Simulation summary

bare Cu(111) slab, surface Cu atom (bonded to 9 Cu, and to Mo of the adsorbate; 0.1 Å below the adsorbate-free surface's top heavy atom) beside the adsorbed product of the step MoOCl4 → MoOCl3* + Cl*, at a coverage of 1.14/nm² by r²SCAN ΔSCF on r²SCAN+rVV10 geometries (remark: its lab check passed, but had no case like this; may be in another magnetic state; the product may have lower forms) → E<sub>B</sub>(Cu 2p3/2) (E<sub>F</sub> = 0, calibrated to one experimental line) 932.96 eV, binding energy offset of the copper 2p3/2 photoemission peak from the substrate's own peak 0.16 eV, Cu 2p3/2 initial-state shift vs. the substrate line 0.39 eV, core-hole screening contribution to the Cu 2p3/2 BE shift relative to the substrate signal -0.23 eV